First-principles data

GaAl2P3 [I-4m2], +2% biaxial strain in the (001) plane by MS-B86bl -> strain energy per atom 7.258 meV/atom, average of the two in-plane principal stresses (tension taken as positive) 2.607 GPa
PdCoO2 delafossite, +1.5% uniaxial strain along [0001], other dimensions held by PET-OMat-S (machine-learned potential) -> strain energy per atom 3.667 meV/atom, axial stress under uniaxial loading (tensile positive) 7.396 GPa
La4SnGe3 [Cm], -3% biaxial strain in the (010) plane by PET-OMat-S (machine-learned potential) -> strain energy per atom 17.86 meV/atom, average of the two in-plane principal stresses (tension taken as positive) -3.289 GPa
BaSrPb4Te6 [C2/m], -2.4% uniaxial strain along [010] by r²SCAN -> strain energy per atom 2.844 meV/atom, axial stress under uniaxial loading (tensile positive) -1.016 GPa
Co2Fe3 [C2/m], +2.4% biaxial strain in the (001) plane by PET-OMat-S (machine-learned potential) -> strain energy per atom 14.28 meV/atom, average of the two in-plane principal stresses (tension taken as positive) 8.074 GPa
ScZrTaO6 [P42nm], +2.4% biaxial strain in the (001) plane by MACE-MPA-0+D3(BJ) (machine-learned potential) -> strain energy per atom 14.69 meV/atom, average of the two in-plane principal stresses (tension taken as positive) 7.681 GPa
LaYMo2N6 [Pm], -1.2% uniaxial strain along [001] by GGA-PBEsol -> strain energy per atom 0.747 meV/atom, axial stress under uniaxial loading (tensile positive) -1.255 GPa
Ra2AsI [R-3m], -3% uniaxial strain along [11-20], other dimensions held by GGA-PBEsol -> strain energy per atom 5.752 meV/atom, axial stress under uniaxial loading (tensile positive) -1.433 GPa
BiO2 [C2/c], -1.6% uniaxial strain along [100] by vdW-DF3-opt2 -> strain energy per atom 1.692 meV/atom, axial stress under uniaxial loading (tensile positive) -2.203 GPa
Sc3In2GaN6 [P3m1], +3.38% shear strain between [1-100] and [0001] by optPBE-vdW -> strain energy per atom 2.462 meV/atom, shear stress 1.575 GPa
LiBeAs [P4/nmm], +3% biaxial strain in the (100) plane by LDA -> strain energy per atom 11.05 meV/atom, average of the two in-plane principal stresses (tension taken as positive) 4.117 GPa
wurtzite BP [P63mc], +1.5% biaxial strain in the (11-20) plane by LDA -> strain energy per atom 7.154 meV/atom, average of the two in-plane principal stresses (tension taken as positive) 6.679 GPa
CdZnSSe [R3m], -1.5% uniaxial strain along [0001] by GGA-PBEsol -> strain energy per atom 1.557 meV/atom, axial stress under uniaxial loading (tensile positive) -1.304 GPa
LaNiBi [F-43m], +2.4% shear strain between [001] and [110] by LDA -> strain energy per atom 1.256 meV/atom, shear stress 0.703 GPa
rutile SnO2 [P42/mnm], +2.4% shear strain between [001] and [110] by r2SCAN+D3(BJ) -> strain energy per atom 2.173 meV/atom, shear stress 2.418 GPa
HgZn3SeTe3 [Pmm2], +3.38% shear strain between [100] and [010] by r²SCAN -> strain energy per atom 1.442 meV/atom, shear stress 0.479 GPa